First-principles data

Calculations on ZrMnAl5 (space group No. 123) with r2SCAN meta-GGA yield a CIELAB lightness L* of 78, an a* (CIELAB colour) of 3, a CIELAB yellow-blue coordinate b* of 5 and a chroma C* of 5.

With r2SCAN meta-GGA, we obtain for LaPtAl (space group P-62m) a CIELAB lightness L* of 77, an a* (CIELAB colour) of -3, a CIELAB yellow-blue coordinate b* of 4 and a chroma C* of 5.

With r2SCAN meta-GGA, we obtain for SrRhCu2Ga4 (space group No. 166) a CIELAB lightness L* of 78, an a* (CIELAB colour) of 5, a CIELAB yellow-blue coordinate b* of 14 and a chroma C* of 15.

With r2SCAN meta-GGA, we obtain for Y3Cu4Al2 (space group C2/m) a CIELAB lightness L* of 80, an a* (CIELAB colour) of 1, a CIELAB yellow-blue coordinate b* of 14 and a chroma C* of 14.

With r2SCAN+rVV10, we obtain for La4P3Se (space group No. 65) a CIELAB lightness L* of 61, an a* (CIELAB colour) of -1, a CIELAB yellow-blue coordinate b* of 0.00 and a chroma C* of 1.

With r2SCAN meta-GGA, we obtain for Ca4Pd3Si (space group No. 25) a CIELAB lightness L* of 78, an a* (CIELAB colour) of -3, a CIELAB yellow-blue coordinate b* of 6 and a chroma C* of 6.

With r2SCAN meta-GGA, we obtain for Sc3MgIr8 (space group No. 156) a CIELAB lightness L* of 84, an a* (CIELAB colour) of -1, a CIELAB yellow-blue coordinate b* of 3 and a chroma C* of 3.

With r2SCAN meta-GGA, we obtain for LaY2Au6 (space group No. 71) a CIELAB lightness L* of 73, an a* (CIELAB colour) of 5, a CIELAB yellow-blue coordinate b* of 2 and a chroma C* of 6.

With r2SCAN meta-GGA, we obtain for La3CuAu2In3 (space group No. 189) a CIELAB lightness L* of 81, an a* (CIELAB colour) of -3, a CIELAB yellow-blue coordinate b* of 10 and a chroma C* of 10.

Calculations on Ir2ZnSi (space group No. 63) with r2SCAN meta-GGA yield a CIELAB lightness L* of 75, an a* (CIELAB colour) of 1, a CIELAB yellow-blue coordinate b* of 1 and a chroma C* of 1.

With r2SCAN meta-GGA, we obtain for FeCoNiZn (space group F-43m) a CIELAB lightness L* of 81, an a* (CIELAB colour) of -4, a CIELAB yellow-blue coordinate b* of -5 and a chroma C* of 7.

Calculations on MgRh2In (space group Fm-3m) with r2SCAN meta-GGA yield a CIELAB lightness L* of 78, an a* (CIELAB colour) of 1, a CIELAB yellow-blue coordinate b* of 3 and a chroma C* of 3.

With r2SCAN meta-GGA, we obtain for Ta4CoRh (space group P4/mcc) a CIELAB lightness L* of 81, an a* (CIELAB colour) of 1, a CIELAB yellow-blue coordinate b* of 3 and a chroma C* of 3.

Calculations on Ru3Ir7 (space group C2/m) with r2SCAN meta-GGA yield a CIELAB lightness L* of 89, an a* (CIELAB colour) of 0.00, a CIELAB yellow-blue coordinate b* of 0.00 and a chroma C* of 1.

Calculations on RhAuSn4 (space group No. 123) with r2SCAN meta-GGA yield a CIELAB lightness L* of 83, an a* (CIELAB colour) of -1, a CIELAB yellow-blue coordinate b* of 8 and a chroma C* of 8.

Calculations on SrPdIn2Ge (space group I4mm) with r2SCAN meta-GGA yield a CIELAB lightness L* of 82, an a* (CIELAB colour) of -4, a CIELAB yellow-blue coordinate b* of 0.00 and a chroma C* of 4.

With r2SCAN meta-GGA, we obtain for ScSb2 (space group No. 62) a CIELAB lightness L* of 80, an a* (CIELAB colour) of -2, a CIELAB yellow-blue coordinate b* of -1 and a chroma C* of 2.

Calculations on Rh4IrPt3 (space group No. 12) with r2SCAN meta-GGA yield a CIELAB lightness L* of 91, an a* (CIELAB colour) of 0.00, a CIELAB yellow-blue coordinate b* of 2 and a chroma C* of 2.

Calculations on Sc2Rh3In2 (space group No. 166) with r2SCAN meta-GGA yield a CIELAB lightness L* of 76, an a* (CIELAB colour) of -5, a CIELAB yellow-blue coordinate b* of 7 and a chroma C* of 8.

With r2SCAN meta-GGA, we obtain for La2PtAgGe4 (space group No. 38) a CIELAB lightness L* of 77, an a* (CIELAB colour) of 1, a CIELAB yellow-blue coordinate b* of 3 and a chroma C* of 3.

Calculations on Zr2NbRu (space group No. 123) with r2SCAN meta-GGA yield a CIELAB lightness L* of 79, an a* (CIELAB colour) of 1, a CIELAB yellow-blue coordinate b* of 2 and a chroma C* of 2.

Calculations on Y6Ge3AsS2 (space group C2/m) with r2SCAN meta-GGA yield a CIELAB lightness L* of 64, an a* (CIELAB colour) of 3, a CIELAB yellow-blue coordinate b* of 1 and a chroma C* of 3.

With r2SCAN meta-GGA, we obtain for Sr2RhPt3Sb4 (space group P-4m2) a CIELAB lightness L* of 73, an a* (CIELAB colour) of -2, a CIELAB yellow-blue coordinate b* of 9 and a chroma C* of 9.

Calculations on SrCa2GaN (space group No. 123) with r2SCAN+rVV10 yield a CIELAB lightness L* of 58, an a* (CIELAB colour) of 0.00, a CIELAB yellow-blue coordinate b* of -2 and a chroma C* of 2.

Calculations on Sr2MgZn3Al4 (space group P-4m2) with r2SCAN meta-GGA yield a CIELAB lightness L* of 80, an a* (CIELAB colour) of 3, a CIELAB yellow-blue coordinate b* of 1 and a chroma C* of 3.

Calculations on YCu4Al8Si (space group No. 139) with r2SCAN meta-GGA yield a CIELAB lightness L* of 75, an a* (CIELAB colour) of 1, a CIELAB yellow-blue coordinate b* of -8 and a chroma C* of 8.

Calculations on Y2PtSn4 (space group Amm2) with r2SCAN meta-GGA yield a CIELAB lightness L* of 79, an a* (CIELAB colour) of 0.00, a CIELAB yellow-blue coordinate b* of 1 and a chroma C* of 1.

With r2SCAN+rVV10, we obtain for Ca2AuTe (space group Cmcm) a CIELAB lightness L* of 62, an a* (CIELAB colour) of -3, a CIELAB yellow-blue coordinate b* of -8 and a chroma C* of 8.

With r2SCAN meta-GGA, we obtain for Y3NiAl3Sn2 (space group No. 189) a CIELAB lightness L* of 75, an a* (CIELAB colour) of 1, a CIELAB yellow-blue coordinate b* of -1 and a chroma C* of 2.

Calculations on Y2ScAg6 (space group No. 12) with r2SCAN meta-GGA yield a CIELAB lightness L* of 74, an a* (CIELAB colour) of 3, a CIELAB yellow-blue coordinate b* of 2 and a chroma C* of 4.

With r2SCAN meta-GGA, we obtain for BaRhIrGa2 (space group I-4m2) a CIELAB lightness L* of 76, an a* (CIELAB colour) of 2, a CIELAB yellow-blue coordinate b* of 1 and a chroma C* of 2.

With r2SCAN meta-GGA, we obtain for VFeNiGa (space group F-43m) a CIELAB lightness L* of 80, an a* (CIELAB colour) of 0.00, a CIELAB yellow-blue coordinate b* of -2 and a chroma C* of 2.